Simulation summary

PET-OMat-S (machine-learned potential) run on cubic CuAl (Pm3̄m, #221) (remark: without LO-TO splitting) finished: highest optical phonon frequency at Γ = 246 cm⁻¹
GGA-PBEsol run on tantalum diselenide, isolated sheet, both in-plane lattice constants changed by +1% (remark: without LO-TO splitting) finished: highest optical phonon frequency at Γ = 255 cm⁻¹
GGA-PBE run on ZrCd2 (I4/mmm), -1.5% biaxial strain in the (001) plane (remark: without LO-TO splitting) finished: highest optical phonon frequency at Γ = 151 cm⁻¹
GGA-PBEsol run on B2 TiRu (Pm-3m), at 1.5 GPa (remark: without LO-TO splitting) finished: highest optical phonon frequency at Γ = 235 cm⁻¹